Simulation summary

| compound | symmetry | case | theory | remark | result |
|---|---|---|---|---|---|
| Ga₄B₃As₇ | R3, rhombohedral | - | MS0 | doubtful: it includes the strain energy of another functional's geometry | formation energy -0.15 eV/atom |
| ordered ZnS₀.₂Te₀.₈ | I-4, tetragonal | - | evGW0@r2SCAN | - | strong-absorption edge at α = 10 × 10⁴ cm⁻¹ 3.607 eV; reflectance at 589 nm 22.36 %; real refractive index (589 nm) 2.794; k at 589 nm 0.000; real refractive index (193 nm) 2.125; k at 193 nm 2.442 |
| Cd₃Zn₃Se₅Te | C2/m, monoclinic | - | PET-MAD-S 1.6 (machine-learned potential) | - | formation energy -0.53 eV/atom |
| Ge2SnS3 | P-3m1 | - | BEEF-vdW | - | elastic stiffness c44 50.57 GPa; νH 0.217; longitudinal wave velocity of the polycrystalline aggregate 4.873 km s⁻¹; polycrystalline shear wave velocity 2.930 km s⁻¹; Debye temperature ΘD from the average sound velocity 342.4 K |
| TlBiF₆ | Fm-3m, cubic | -1.2% uniaxial deformation along [001] | PBEsol | - | calculated minimum direct band gap 2.812 eV |
| LaNi4Si | Cmmm | - | MACE-MPA-0 (machine-learned potential) | - | formation energy -0.54 eV/atom |
| YRu2GeSi | I4mm | - | SevenNet-0 (machine-learned potential) | - | bulk elastic modulus 140 GPa |
| KO | Cmce, orthorhombic | - | HSE06 | - | calculated minimum direct band gap 4.111 eV; hole effective mass mh* harmonically averaged over directions 4.004 m₀ |
| ordered Cd₀.₂₅Hg₀.₇₅S | R3m, rhombohedral | - | vdW-DF2 | - | elastic stiffness c44 10.37 GPa; νH 0.368; longitudinal wave velocity of the polycrystalline aggregate 3.104 km s⁻¹; polycrystalline shear wave velocity 1.417 km s⁻¹; Debye temperature ΘD from the average sound velocity 154.3 K |
| NbSTe | F-43m, cubic | - | SevenNet-0 (machine-learned potential) | doubtful: the cell is unstable against strain in DFT | bulk elastic modulus 36 GPa |
| C6H4BrNO3 | P21/c | at 1 GPa | HSE06+D3 | - | maximum first-shell C–neighbour separation r_max 1.405 Å; change in cell volume -7.873 % |
| ordered Mg₀.₂₅Cd₀.₇₅Se₀.₂₅Te₀.₇₅ | P3m1, trigonal | -3.6% biaxial strain in (0001), no Poisson relaxation | LDA (VWN) | - | calculated band gap 0.39 eV |